DFT results

r²SCAN+rVV10 gives monoclinic ZrO2 (P21/c) (+1% biaxial strain relative to the polar phase's (101) plane, lowest-energy orientation for this phase) a volume per cation site of 34.21 Å³ and a mean in-plane stress (positive if tensile) of 0.9 GPa.
ωB97M-V/SMD//B3LYP-D4 predicts that the aqueous cleavage of the Si-N bond of Si(OH)3-N(SiH3)2 (a cluster model of silicon nitride) by water (helped by NH4⁺) (3 further explicit waters, etchant at 1 mol/L, associative path) (remark: this method missed its lab check; in ωB97M-V/SMD it lies below a neighboring minimum, so is no barrier from that side) has a Gibbs energy of the second transition state relative to the separated reactants (Si-N breaks and 2 H transfers, 25 °C) of 85.5 kJ/mol.
HSE predicts that the point defect Na_{i} in quartz (silicon dioxide) in #154 (spin-polarized, total moment 1 μB at charge state 0 and 0 μB at charge state -1, not the lowest-energy structure but a metastable one at charge state -1) (remark: one charge is never the lowest (negative U)) has a mass-weighted displacement ΔQ between the charge states (0/-1) of 7.15 amu^½ Å and a largest displacement of an atom between the charge states (0/-1) of 1.06 Å.
r²SCAN predicts that an In atom (bonded to 4 O; to 5 O without the defect; 2.50 Å from the defect) at an O vacancy holding one H (charge +1; as H on metal; the missing O was bonded to 3 In and 1 Ga; nearest metals Ga at 1.8 Å, In at 2.4 Å, In at 2.5 Å, In at 2.5 Å and Ga at 3.6 Å) in amorphous mixed oxide of indium, gallium and zinc in the atomic proportions 2:1:2 (remark: such values missed their lab check, which had only other elements; a learned potential made the glass) has a quadrupole coupling C_Q of ¹¹⁵In of -255 MHz and a field-gradient asymmetry η of 0.87.
r²SCAN-D4//ωB97X-D3(BJ) gives the gas-phase dissociation SiCpCl2 → SiCpCl + Cl (remark: not checked against measurements) a bond dissociation energy at 0 K of 2.76 eV.
r²SCAN with semicore states predicts that a Zn atom (bonded to 4 O at 1.98 to 2.01 Å) in amorphous InGaZnO4 (cooled at 3 K/ps) (defect-free, quenched sample 8) (remark: such values missed their lab check; a learned potential made the glass) has a quadrupole coupling C_Q of ⁶⁷Zn of -13.2 MHz.
ωB97X-D3(BJ) gives gaseous AlH3(py)⁺ (doublet, cation of: trihydrido(pyridine)aluminium) a largest H-Al-N angle of 114 degrees.
ωB97M-V/SMD//B3LYP-D4 gives Si(OH)F2-OSiH3 + NH4⁺/F⁻ (aqueous Si–O cleavage, SiO2 cluster model) (reactants plus 3 explicit H2O, preformed etchant complex conc. 1 M, associative mechanism) (remark: this method missed its lab check) a Gibbs energy of the reactant complex relative to the separated reactants (25 °C) of 10.3 kJ/mol, a Gibbs energy of the first transition state relative to the separated reactants (Si-F forms, 25 °C) of 13.5 kJ/mol, a Gibbs energy of the first intermediate relative to the separated reactants (adduct, 25 °C) of -13.8 kJ/mol, a Gibbs energy of the second transition state relative to the separated reactants (Si-O forms, 25 °C) of 15.7 kJ/mol, a Gibbs energy of the second intermediate relative to the separated reactants (adduct, 25 °C) of 8.5 kJ/mol and a Gibbs energy of the third transition state relative to the separated reactants (3 H transfers, 25 °C) of 46.2 kJ/mol.
transition-state theory on r²SCAN+rVV10 gives an isolated Mo adatom at an Ru-alloyed close-packed step edge on Mo(110) (Ru in alternate edge sites) (remark: this method missed its lab check on barriers; the slab's magnetism may be an artefact; the added element's arrangement is assumed; the prefactor is assumed, and may be tenfold off) a rate per path of descending the step by exchange (25 °C) of 3000 s⁻¹, a rate per path of descending the step by exchange (100 °C) of 180000 s⁻¹, a rate per path of descending the step by exchange (250 °C) of 1.9e+07 s⁻¹ and a rate per path of descending the step by exchange (400 °C) of 2.6e+08 s⁻¹.
transition-state theory on ωB97M-V//r²SCAN+rVV10 gives the reaction Mo(CO)6 → Mo(CO)5* + CO on amorphous TiO2 surface with an OH density of 4.1 nm⁻² (at a gas pressure of 10 Pa, in a 1.46 nm² simulation cell) (remark: r2SCAN+rVV10 missed its lab check on sticking probabilities; one patch of a glass that a learned potential made) a log10 of the net rate per site in s⁻¹, ignoring competing reactions (150 °C) of -7.7, a log10 of the net rate per site in s⁻¹, ignoring competing reactions (250 °C) of -6.3, a log10 of the net rate per site in s⁻¹, ignoring competing reactions (350 °C) of -5.3 and a log10 of the net rate per site in s⁻¹, ignoring competing reactions (450 °C) of -4.6.
PBE0-D3(BJ)/SMD//B3LYP-D4 with 12 explicit outer waters predicts that the ligand substitution reaction [Ga(H2O)6]³⁺ + CH4N2O → [Ga(CH4N2O)(H2O)5]³⁺ + H2O in water (ligand, in any protonation state: urea) (remark: the same calculation in ωB97M-V/SMD missed its lab check; the method's mean absolute error on like measurements is 2.2 log units) has a log10 of the binding constant at 25 °C of -0.1.
ωB97M-V//ωB97X-D3(BJ) gives the gas-phase dissociative ionization e⁻ + FeCp(CO)2 → Fe(CO)2 + Cp⁺ + 2 e⁻ (remark: not checked against measurements) a thermochemical threshold energy at 0 K of 12.15 eV.
a collision-limit estimate on ωB97M(2)//PBE0-D3(BJ) gives the gas-phase reaction BiCl2(NHMe) → BiCl2 + NHMe (remark: not checked against measurements) a log10 of an upper bound on the high-pressure rate constant in s⁻¹ (200 °C) of -5.1, a log10 of an upper bound on the high-pressure rate constant in s⁻¹ (300 °C) of -1.0 and a log10 of an upper bound on the high-pressure rate constant in s⁻¹ (400 °C) of 2.0.
ωB97M-V//ωB97X-D3(BJ) gives gaseous NbO(OH) (name: hydroxooxoniobium) (remark: not checked against measurements; a ground state's spin is unsure) an adiabatic electron affinity of 1.07 eV and an anion vertical detachment energy of 1.24 eV.
r²SCAN+rVV10 predicts that a parallel bilayer of BN with its upper layer shifted 5/12 of the cell's long diagonal from Ab Ab stacking (at +1% biaxial strain, sites lettered from the bottom, anions in capitals, Ab Bc is at 1/3) (remark: not checked against measurements) has an energy relative to Ab Bc stacking of 2.60 meV per unit cell, an interlayer spacing between the facing atomic planes of 3.316 Å and an electrostatic potential step (vacuum above minus below) of 82.7 mV.
PBEsol ΔSCF on HSE06 geometries predicts that an Al atom (bonded to 3 O at 1.84 to 1.86 Å and 1 Zr at 3.18 Å; 1.6 Å from the defect's centre; 0.2 Å into the amorphous ZrO2 from the interface) at an O vacancy (charge 0; 1.7 Å into the amorphous ZrO2 from the interface) in a stack of amorphous ZrO2 on amorphous Al2O3 (remark: atoms' shifts narrowly missed their lab check; one small model of the interface; the frozen core made Al's shifts 12% off in test molecules) has a core-level Al 2p binding-energy shift (relative to the same atom without the defect) of -1.07 eV, an initial-state part of the Al 2p shift (relative to the same atom without the defect) of -0.42 eV and a final-state (screening) part of the Al 2p shift (relative to the same atom without the defect) of -0.65 eV.
r²SCAN gives the N_{O}-H_{i} complex in monoclinic hafnium dioxide in #14 (charge +2, on the O site with 3 Hf at 2.04 to 2.14 Å, atom: Hf with 6 O at 2.08 to 2.21 Å and 1 N at 2.27 Å, 2.3 Å from the defect) a Bader charge of Hf (ground state) of 2.62 e and a change in the Bader charge of Hf (from the perfect crystal) of -0.03 e.
r²SCAN + Boltzmann transport with a constant relaxation time gives Pt3Ga in I4/mcm (r2SCAN structure) (remark: this method missed its lab check on Hall coefficients for a constant mean free path; the lattice has imaginary phonons at 295 K in one or more functionals; the mean Hall coefficient's sign depends on the scattering that is assumed) an ordinary weak-field Hall coefficient at 295 K (negative if electron-like) (field along a) of 0.035 ×10⁻¹⁰ m³/C, an ordinary weak-field Hall coefficient at 295 K (negative if electron-like) (field along c) of 1.19 ×10⁻¹⁰ m³/C and an ordinary weak-field Hall coefficient at 295 K (negative if electron-like) (averaged over directions) of 0.420 ×10⁻¹⁰ m³/C.
r²SCAN predicts that an O atom (neighbours Zn at 1.97 Å (which has 3 O), In at 2.24 Å (5 O), In at 2.28 Å (6 O), In at 2.31 Å (5 O); 2.75 Å from the defect) at an O vacancy holding one H (charge +1; as H on metal; the missing O was bonded to 2 In and 1 Zn; nearest metals Zn at 1.9 Å, In at 1.9 Å, In at 2.1 Å, Zn at 3.4 Å and Zn at 3.5 Å) in amorphous In-Zn oxide (In:Zn = 1:1) (remark: such values missed their lab check; a learned potential made the glass) has a quadrupole coupling C_Q of ¹⁷O of 4.65 MHz and a field-gradient asymmetry η of 0.32.
r²SCAN predicts that an O atom (bonded to 4 Zn; 3.25 Å from the defect) at interstitial H (charge +1; as a hydroxyl; nearest metals Zn at 2.3 Å, Zn at 2.4 Å, Zn at 2.5 Å, Zn at 2.7 Å and Zn at 3.0 Å) in amorphous Ga-Zn mixed oxide with a molar Ga-to-Zn ratio of 1:5 (remark: such values missed their lab check; a learned potential made the glass; the sign means little, as η is near 1) has a quadrupole coupling C_Q of ¹⁷O of -1.61 MHz and a field-gradient asymmetry η of 1.
ωB97M-V/SMD//B3LYP-D4 gives the aqueous cleavage of the Si-N bond of Si(OH)3-NHSiH3 (a cluster model of silicon nitride) by NH2OH (by its O) (3 further explicit waters, etchant at 1 mol/L, associative path) (remark: this method missed its lab check; the change with temperature is unreliable; ωB97M-V's Si-N barriers are far below those from measured etch rates) a Gibbs energy barrier at 80 °C (largest rise from the reactants or any minimum reached first) of 92.5 kJ/mol and a log10 of the Eyring rate per bond in s⁻¹ (80 °C, 1 mol/L of etchant) of -0.8.
ωB97M-V/SMD//B3LYP-D4 with no outer waters predicts that HfCl3(H2O)5⁺ (aq) (triangular dodecahedral, 2S+1 = 1) has a lowest Wiberg bond order from Hf to Cl of 0.64, a highest Wiberg bond order from Hf to Cl of 0.80, a lowest Wiberg bond order from Hf to water of 0.33 and a highest Wiberg bond order from Hf to water of 0.39.
rev-vdW-DF2 gives cyclo[CH2CH2CH2CHCHCH] on Si-terminated tetragonal MoSi2(112) (remark: this method missed its lab check) a formation energy (against CH4(g) and H2(g)) of 4.30 eV.
LDA on r²SCAN geometries predicts that 1/2[110](001) slip in silicon carbide in #216 (interplanar spacing 1.09 Å at the slip plane) (remark: not checked against measurements) has a unstable stacking fault energy (relaxed only along the normal) of 7062 mJ/m².